Calculated properties

Crystal & Case & Method & Remark & Shortest C(adsorbate)-Hf(surface) bond length [Å] & Shortest O(adsorbate)-Hf(surface) bond length [Å] & Shortest C(adsorbate)-O(surface) bond length [Å] & Largest change in d(C–O) from the free to the adsorbed molecule [Å] \\
\hline
CO2 adsorbed on hydroxylated monoclinic HfO2(-111), with 2.3 terminal OH and 2.3 bridging OH per nm² & coverage 0.76 per nm², intact & r²SCAN+rVV10 & at best metastable, as a reacted form is lower in r2SCAN+rVV10 & 2.66 & 2.28 & 1.37 & 0.104 \\